DFT results

According to ωB97M-V/SMD//B3LYP-D4 with no outer waters, the aqueous [La(C<sub>10</sub>H<sub>12</sub>N<sub>2</sub>O<sub>8</sub>)(H<sub>2</sub>O)<sub>3</sub>]⁻ ion (roughly capped square antiprismatic, singlet, ligand bound by 2 amine N and 4 carboxyl O; ligand, in any protonation state: ethylenediaminetetraacetate) has a HOMO energy of -9.442 eV, a LUMO energy (may be a diffuse state) of 0.564 eV, a continuum solvation energy of -379.3 kJ/mol and a dipole moment (about the center of mass) of 5.28 D.
According to ωB97M-V/SMD//B3LYP-D4 with no outer waters, [Mo(C<sub>2</sub>H<sub>3</sub>O<sub>2</sub>)(H<sub>2</sub>O)<sub>5</sub>]²⁺ dissolved in water (octahedral, quartet, ligand bound by 1 carboxyl O; ligand, in any protonation state: acetate) has a HOMO energy of -9.136 eV, a LUMO energy (may be a diffuse state) of 0.347 eV, a continuum solvation energy of -952.0 kJ/mol and a dipole moment (about the center of mass) of 14.83 D.
According to ωB97M-V/SMD//B3LYP-D4 with no outer waters, aqueous [Ir(C2O4)(H2O)4]⁺ (octahedral, singlet, ligand bound by 2 carboxyl O; ligand, in any protonation state: oxalate) has a HOMO energy of -9.721 eV, a LUMO energy (may be a diffuse state) of 0.383 eV, a continuum solvation energy of -553.8 kJ/mol and a dipole moment (about the center of mass) of 26.53 D.
At the ωB97M-V/SMD//B3LYP-D4 with no outer waters level, [Ru(C<sub>3</sub>H<sub>2</sub>O<sub>4</sub>)<sub>2</sub>(H<sub>2</sub>O)<sub>2</sub>]²⁻(aq) (octahedral, singlet, ligand bound by 4 carboxyl O; ligand, in any protonation state: malonate) shows a HOMO energy of -7.165 eV, a LUMO energy (may be a diffuse state) of 0.773 eV, a continuum solvation energy of -846.9 kJ/mol and a dipole moment (about the center of mass) of 16.29 D.
At the ωB97M-V/SMD//B3LYP-D4 with no outer waters level, [Co(NH<sub>2</sub>OH)<sub>3</sub>(H<sub>2</sub>O)<sub>3</sub>]²⁺ dissolved in water (octahedral, quartet, ligand bound by 1 O on N and 2 amine N, protonated at O on N ×2 and amine N; ligand, in any protonation state: hydroxylamine) shows a HOMO energy of -9.827 eV, a LUMO energy (may be a diffuse state) of 0.482 eV, a continuum solvation energy of -866.8 kJ/mol and a dipole moment (about the center of mass) of 7.29 D.
According to ωB97M-V/SMD//B3LYP-D4 with no outer waters, [CrO<sub>3</sub>(H<sub>3</sub>PO<sub>4</sub>)] in water (tetrahedral, singlet, ligand bound by 1 phosphoryl O, protonated at phosphoryl O ×3; ligand, in any protonation state: phosphate) has a HOMO energy of -10.903 eV, a LUMO energy (may be a diffuse state) of -0.816 eV, a continuum solvation energy of -132.5 kJ/mol and a dipole moment of 13.72 D.
At the ωB97M-V/SMD//B3LYP-D4 with no outer waters level, the aqueous [V(C<sub>2</sub>H<sub>5</sub>O<sub>7</sub>P<sub>2</sub>)(OH)(H<sub>2</sub>O)<sub>3</sub>]⁻ ion (octahedral, triplet, ligand bound by 2 phosphoryl O, protonated at alcohol O and phosphoryl O; ligand, in any protonation state: 1-hydroxyethane-1,1-diphosphonate) shows a HOMO energy of -9.042 eV, a LUMO energy (may be a diffuse state) of 0.555 eV, a continuum solvation energy of -392.3 kJ/mol and a dipole moment (about the center of mass) of 19.24 D.
According to ωB97M-V/SMD//B3LYP-D4 with no outer waters, [Ce(NCS)(H<sub>2</sub>O)<sub>7</sub>]²⁺ dissolved in water (dodecahedral, doublet, ligand bound by 1 N; ligand, in any protonation state: thiocyanate) has a HOMO energy of -8.712 eV, a LUMO energy (may be a diffuse state) of 0.198 eV, a continuum solvation energy of -1014.6 kJ/mol and a dipole moment (about the center of mass) of 23.07 D.
At the ωB97M-V/SMD//B3LYP-D4 with no outer waters level, the aqueous [PtCl(OH)<sub>2</sub>(H<sub>2</sub>O)]⁻ ion (four-coordinate square planar, total spin 0) shows a HOMO energy of -8.215 eV, a LUMO energy (may be a diffuse state) of 0.850 eV, a continuum solvation energy of -308.8 kJ/mol and a dipole moment (about the center of mass) of 7.13 D.
According to ωB97M-V/SMD//B3LYP-D4 with no outer waters, aqueous [NbO(H2PO4)2(OH)(H2O)2] (distorted octahedral, singlet, ligand bound by 2 phosphoryl O, protonated at phosphoryl O ×4; ligand, in any protonation state: phosphate) has a HOMO energy of -10.966 eV, a LUMO energy (may be a diffuse state) of 0.166 eV, a continuum solvation energy of -209.0 kJ/mol and a dipole moment of 17.76 D.
According to ωB97M-V/SMD//B3LYP-D4 with no outer waters, [Ce(C<sub>3</sub>H<sub>2</sub>O<sub>4</sub>)<sub>3</sub>(H<sub>2</sub>O)<sub>2</sub>]³⁻(aq) (distorted square antiprismatic, doublet, ligand bound by 6 carboxyl O; ligand, in any protonation state: malonate) has a HOMO energy of -8.124 eV, a LUMO energy (may be a diffuse state) of 0.678 eV, a continuum solvation energy of -1402.5 kJ/mol and a dipole moment (about the center of mass) of 8.31 D.
According to ωB97M-V/SMD//B3LYP-D4 with no outer waters, La(C<sub>2</sub>H<sub>4</sub>NO<sub>2</sub>)(OH)(H<sub>2</sub>O)<sub>7</sub>⁺ (aq) (tricapped trigonal prismatic, singlet, ligand bound by 1 carboxyl O; ligand, in any protonation state: glycinate) has a HOMO energy of -9.794 eV, a LUMO energy (may be a diffuse state) of 0.402 eV, a continuum solvation energy of -409.4 kJ/mol and a dipole moment (about the center of mass) of 11.61 D.
According to ωB97M-V/SMD//B3LYP-D4 with no outer waters, aqueous [Fe(C10H13N2O8)(H2O)] (distorted octahedral, sextet, ligand bound by 2 amine N and 3 carboxyl O, protonated at carboxyl O; ligand, in any protonation state: ethylenediaminetetraacetate) has a HOMO energy of -9.802 eV, a LUMO energy (may be a diffuse state) of -1.148 eV, a continuum solvation energy of -223.1 kJ/mol and a dipole moment of 16.43 D.
At the ωB97M-V/SMD//B3LYP-D4 with no outer waters level, aqueous [Co(C4H5O6)(H2O)4]²⁺ (octahedral, singlet, ligand bound by 1 alcohol OH and 1 carboxyl O, protonated at alcohol O, carboxyl O and coordinated alcohol O; ligand, in any protonation state: L-tartrate) shows a HOMO energy of -10.818 eV, a LUMO energy (may be a diffuse state) of -1.260 eV, a continuum solvation energy of -1052.1 kJ/mol and a dipole moment (about the center of mass) of 21.66 D.
At the ωB97M-V/SMD//B3LYP-D4 with no outer waters level, aqueous [WO3(C2H4NO2)(C2H5NO2)]⁻ (distorted octahedral, singlet, ligand bound by 1 amine N and 2 carboxyl O, protonated at amine N; ligand, in any protonation state: glycinate) shows a HOMO energy of -9.907 eV, a LUMO energy (may be a diffuse state) of 0.878 eV, a continuum solvation energy of -450.6 kJ/mol and a dipole moment (about the center of mass) of 22.22 D.